First-principles data

At the r2SCAN+rVV10 level, wurtzite-structure AlN containing 8.33 at.% lithium and 8.33 at.% tantalum relative to total cations (stress-free, one quasi-random Al40Li4Ta4N48 cell) shows an average Bader charge per Al atom of 2.50 e, an average Bader charge per Li atom of 0.87 e, an average Bader charge per Ta atom of 2.53 e and an average Bader charge per N atom of -2.37 e.
At the r2SCAN+rVV10 level, the band of the umbrella of CH3 bonded to Si (3 modes per cell) at the reacting site after the step SiMe3(NMe2) → SiMe3* + NMe2* on bare (1̄11) surface of monoclinic HfO₂ (1.3 nm² cell) (remark: such values missed their lab check in r2SCAN+rVV10; the product may have lower forms) shows a harmonic vibrational frequency of the band's lowest mode of 1256 1/cm, a highest harmonic frequency in the band of 1270 1/cm, a ν̃_harm (E ⊥ surface) of 1268 1/cm and a harmonic wavenumber for an electric field parallel to the surface of 1258 1/cm.
At the scalar-relativistic r2SCAN level, a free pair of neutral boron and scandium atoms (lowest electronic state found) shows a highest occupied molecular orbital (HOMO) energy at r = 0.8 Å of -4.98 eV, a highest occupied molecular orbital (HOMO) energy at r = 0.9 Å of -4.99 eV, a highest occupied molecular orbital (HOMO) energy at r = 1 Å of -5.01 eV, a highest occupied molecular orbital (HOMO) energy at r = 1.1 Å of -4.98 eV, a highest occupied molecular orbital (HOMO) energy at r = 1.2 Å of -4.76 eV and a highest occupied molecular orbital (HOMO) energy at r = 1.3 Å of -4.30 eV.
At the rev-vdW-DF2 with spin-orbit coupling level, a 5-layer stack of BN in Ab Bc Ab Ba Ac stacking (sites lettered from the bottom, anions in capitals) (remark: not checked against measurements) shows a valence-band maximum (VBM) at K vs. vacuum above the slab of -5.904 eV, a proportion of the valence-band-edge state localised in layer 1 from the bottom of 98 %, a proportion of the valence-band-edge state localised in layer 2 from the bottom of 0.00 %, a proportion of the valence-band-edge state localised in layer 3 from the bottom of 1 %, a proportion of the valence-band-edge state localised in layer 4 from the bottom of 0.00 % and a proportion of the valence-band-edge state localised in layer 5 from the bottom of 0.00 %.
According to HSE06 on r2SCAN geometries, an O atom (neighbours In at 2.04 Å (which has 5 O), In at 2.07 Å (3 O), In at 2.13 Å (5 O); 2.86 Å from the defect) at an O vacancy (charge +1; the missing O was bonded to 1 In and 2 Zn; nearest metals In at 1.7 Å, Zn at 2.1 Å, Zn at 2.7 Å, In at 3.6 Å and In at 3.6 Å) in amorphous In-Zn-O with In:Zn = 5:1 (remark: a learned potential made the glass; this form is never the stable one in HSE06) has an atomic s spin population ρ_s in the PAW sphere of 0.005 electrons and a p-orbital spin population in the atom's PAW sphere of 0.052 electrons.
At the DFT (r2SCAN) level, interstitial F in Pb2ZrTiO6 in R3m shows a fluorine Bader net charge at a total defect charge of -1 of -0.80 e.
According to DFT (r2SCAN), LiIr in P-6m2 (r2SCAN structure) has an average Fermi velocity of 8.43 ×10⁵ m/s.
At the r2SCAN+rVV10 level, wurtzite-structure ZnO containing 16.7 at.% sodium and 16.7 at.% aluminum relative to total cations (stress-free, one quasi-random Zn32Na8Al8O48 cell, single domain) (remark: this method missed its lab check) shows a d33 of 15.1 pm/V, a d31 of -6.9 pm/V, a d15 of -12.5 pm/V and a d33,f (clamped film, along c) of 7.41 pm/V.